Simulation summary

Calculations on the Ti + Kr system (two neutral atoms in free space) (lowest-energy electronic state found) with scalar-relativistic r2SCAN yield a HOMO level at 2 Å separation of -2.53 eV, a HOMO level at 2.2 Å separation of -2.52 eV, a HOMO level at 2.4 Å separation of -2.56 eV, a HOMO level at 2.6 Å separation of -2.60 eV, a HOMO level at 2.8 Å separation of -2.65 eV and a HOMO level at 3 Å separation of -2.69 eV. With CCSD(T)//ωB97X-D3(BJ), we obtain for the gas-phase dissociative ionization e⁻ + SnH2Et → SnH2⁺ (as loosely held pieces) + C2H5 + 2 e⁻ (remark: not checked against measurements) a thermochemical threshold at 0 K of 9.30 eV. With transition-state theory on rev-vdW-DF2//r2SCAN+rVV10, we obtain for butanethiol adsorbed on Mo(110) with a (2×1) overlayer of 0.5 ML O in threefold hollow sites (1.12 nm² slab cell, gas phase at 10 Pa) (remark: not checked against measurements) a log10 of the equilibrium fractional coverage by the intact molecule at 250 °C, ignoring reactions of -1.9. With r2SCAN with semicore states, we obtain for an O atom (bonded to 2 In and 1 Ga at 1.87 to 2.07 Å) in amorphous In-Ga-Zn oxide (In:Ga:Zn = 4:2:3) (defect-free, quenched sample 6) (remark: such values missed their lab check; a learned potential made the glass) a ¹⁷O quadrupolar coupling constant C_Q of 5.93 MHz. With LDA on r2SCAN+rVV10 geometries, we obtain for a free-standing (001) slab of polar orthorhombic (Pca21) Hf0.5Zr0.5O2 with 6 cation layers (polar along c, alternating Hf/Zr cation planes, 26 Å² surface cell with 1 H2O added per face, faces named after the polarization direction as cut) (remark: not checked against measurements; the film left that phase as it relaxed, and what it became depends on the search) a surface excess energy per unit area relative to the parent crystal and gaseous H2O at 0 K, averaged over both sides of 0.530 J/m^2 and an energy with respect to the bulk monoclinic (P21/c) phase and isolated H2O at 0 K of 189.6 meV per cation. Calculations on an O vacancy holding one H in amorphous In-Ga-Zn oxide (In:Ga:Zn = 2:1:2) (charge 0, with H bonded to Ga at 1.61 Å, Zn at 1.86 Å, and 2.65 Å from the nearest O) with DFT-r2SCAN (remark: a learned potential made the glass) yield a q_Bader(H) of -0.45 e. Calculations on CH3NHCCH* → CH3NCCH* + H* on Al/Co-terminated CoAl(110) with harmonic transition-state theory on r2SCAN+rVV10//rev-vdW-DF2 (remark: the same calculation in rev-vdW-DF2 missed its lab check on barriers; the slab's lower magnetic state isn't used) yield a log₁₀ of the forward rate constant k_f (s⁻¹) at 200 °C of 5.6, a log₁₀ of the forward rate constant k_f (s⁻¹) at 300 °C of 6.8, a log₁₀ of the forward rate constant k_f (s⁻¹) at 400 °C of 7.7, a log10(k_rev/s⁻¹) at 300 °C, per site at unit coverages of 5.0 and a log10 of the reactive sticking probability at 300 °C of 0.0. With rev-vdW-DF2 on r2SCAN+rVV10 geometries, we obtain for the reaction Si-O + HF → Si-F + H-O of one molecule with one Si-O bond in Hf2Si2O5N2 in the amorphous state (at one 1.6 Å bond picked for a low transition state, with the attacked Si bonded to 3 O and 1 N, and the leaving O to 1 Si and 1 Hf at an angle of 137° to the bond) (remark: not checked against measurements; a learned potential made the glass; other bonds change too; the search is unsure in glasses with a metal) an E(pre-reaction complex) − E(empty glass) − E(free molecule) of -0.38 eV.